Computed values

[r²SCAN+rVV10] GaN(10-10) with each surface Ga terminated by one F and each surface N by one H, etch step *GaF + *NH + HF(g) → *GaF-F + *NH-H (HF splitting its H-F bond over GaF and NH), 0.99 nm² surface cell: Ga-F distance at the transition state (a bond that the reaction forms) = 2.02 Å, N-H distance at the transition state (a bond that the reaction forms) = 1.24 Å, F-H distance at the transition state (a bond that the reaction breaks) = 1.16 Å, lower bound on the transition state's imaginary frequency = 485 cm-1